Calculated properties

Formula & Symmetry & System & Method & Remark & Atomic spin population (Voronoi partitioning) [electrons] \\
\hline
o-hafnium oxide & Pca2$_1$, #29 & Ti–vacancy defect pair (Ti$_{Hf}$–Vac$_{O}$), charge -1, spin 1/2, on the O site with 4 Hf at a mean 2.18 Å, about C1 symmetry, nucleus: Hf with 7 O at 2.03 to 2.25 Å, 3.91 Å from the atom with the most spin & PBEsol on HSE06 geometries & the electron may be partly the host's own & 0.004 \\